DFT results

With PBE0-D3(BJ)/SMD//B3LYP-D4, we obtain for the aqueous cleavage of the Si-Si bond of SiH2(NH2)-SiH3 (a cluster model of silicon-rich nitride) by HF (3 further explicit waters, etchant at 1 mol/L, associative path) (remark: this method missed its lab check; in ωB97M-V/SMD it lies below a neighboring minimum, so is no barrier from that side) a Gibbs energy of the fourth transition state relative to the separated reactants (2 H transfers, 25 °C) of 26.4 kJ/mol. With ωB97M-V/C-PCM//B3LYP-D4, we obtain for the aqueous cleavage of the Si-O bond of Si(OH)3-OSi(CH3)3 (a cluster model of a silylated oxide or low-k film) by H3PO4 (3 further explicit waters, etchant at 1 mol/L, associative path) (remark: this method missed its lab check) a Gibbs energy of the fourth transition state relative to the separated reactants (H transfer, 25 °C) of 80.9 kJ/mol, a Gibbs energy of the fourth intermediate relative to the separated reactants (adduct, 25 °C) of 71.5 kJ/mol and a Gibbs energy of the product complex relative to the separated reactants (25 °C) of 28.5 kJ/mol. With ωB97M-V/C-PCM//B3LYP-D4, we obtain for aqueous-phase silicon–nitrogen bond hydrolysis assisted by H3PO4 in silicon nitride modeled as the SiF3-NHSiF3 cluster (3 further explicit waters, etchant at 1 mol/L, associative path) (remark: this method missed its lab check; in ωB97M-V/SMD it lies below a neighboring minimum, so is no barrier from that side) a Gibbs energy of the fourth transition state relative to the separated reactants (H transfer, 25 °C) of -10.9 kJ/mol. Calculations on water-driven Si-N bond cleavage of Si(NH2)2-NH in cyclic Si(NH2)2NH(SiH2NH)3 (SiNx cluster) in aqueous solution (3 further explicit waters, in pure water, associative path) with PBE0-D3(BJ)/SMD//B3LYP-D4 (remark: this method missed its lab check) yield a Gibbs energy of the fourth transition state relative to the separated reactants (Si-N breaks, 25 °C) of 27.8 kJ/mol and a Gibbs energy of the product complex relative to the separated reactants (25 °C) of -35.6 kJ/mol.